{"formula": "β-quartz germania", "xc": "LAK", "remark": "doubtful: it includes the strain energy of another functional's geometry", "ΔEf [eV per atom]": -1.7, "measured": "GeO2 (phase not stated): formation enthalpy = -138.7 kcal/mol (crystalline)"}